Computed values

Within r²SCAN+rVV10, BaCaIr2Si2 in P4mm is found to have an interband ε2 (0.5 eV) of 24, an interband ε2 (0.75 eV) of 21, an interband ε2 (1 eV) of 16, an interband ε2 (1.25 eV) of 15, an interband ε2 (1.5 eV) of 14 and an interband ε2 (2 eV) of 13.

Within DFT (r2SCAN), Y8SiSe3S3 in R-3m is found to have an interband ε2 (0.5 eV) of 66, an interband ε2 (0.75 eV) of 26, an interband ε2 (1 eV) of 21, an interband ε2 (1.25 eV) of 14, an interband ε2 (1.5 eV) of 12 and an interband ε2 (2 eV) of 6.3.

Within DFT (r2SCAN), TmPd2Si2 in I4/mmm is found to have an interband ε2 (0.5 eV) of 34, an interband ε2 (0.75 eV) of 34, an interband ε2 (1 eV) of 31, an interband ε2 (1.25 eV) of 22, an interband ε2 (1.5 eV) of 15 and an interband ε2 (2 eV) of 12.

Sn₂RuLa in Cmcm was studied in DFT (r2SCAN), where its interband ε2 (0.5 eV) equals 29, its interband ε2 (0.75 eV) equals 20, its interband ε2 (1 eV) equals 20, its interband ε2 (1.25 eV) equals 26, its interband ε2 (1.5 eV) equals 26 and its interband ε2 (2 eV) equals 19.

SnSbAs in Imm2 was studied in r²SCAN+rVV10, where its interband ε2 (3 eV) equals 16 and its interband ε2 (5 eV) equals 5.0.

BiZrHf in I4mm was studied in DFT (r2SCAN), where its interband ε2 (0.5 eV) equals 33, its interband ε2 (0.75 eV) equals 23, its interband ε2 (1 eV) equals 25, its interband ε2 (1.25 eV) equals 29, its interband ε2 (1.5 eV) equals 25 and its interband ε2 (2 eV) equals 25.

Within DFT (r2SCAN), Ag5Au4Al2 in P2/m is found to have an interband ε2 (3 eV) of 7.0 and an interband ε2 (5 eV) of 3.7.

Within DFT (r2SCAN), Al₅Ir₆Nb in Immm is found to have an interband ε2 (0.5 eV) of 20, an interband ε2 (0.75 eV) of 25, an interband ε2 (1 eV) of 23, an interband ε2 (1.25 eV) of 19, an interband ε2 (1.5 eV) of 18 and an interband ε2 (2 eV) of 16.

Within DFT (r2SCAN), PdFe in P4/nmm is found to have an interband ε2 (3 eV) of 12 and an interband ε2 (5 eV) of 6.1.

Within DFT (r2SCAN), Au₂Pd₆Si in Amm2 is found to have an interband ε2 (0.5 eV) of 84, an interband ε2 (0.75 eV) of 42, an interband ε2 (1 eV) of 36, an interband ε2 (1.25 eV) of 32, an interband ε2 (1.5 eV) of 26 and an interband ε2 (2 eV) of 18.

Within DFT (r2SCAN), Ga₆NiLa in P4/mmm is found to have an interband ε2 (3 eV) of 24 and an interband ε2 (5 eV) of 8.1.

CuPtTa₂ in Pmm2 was studied in DFT (r2SCAN), where its interband ε2 (3 eV) equals 21 and its interband ε2 (5 eV) equals 14.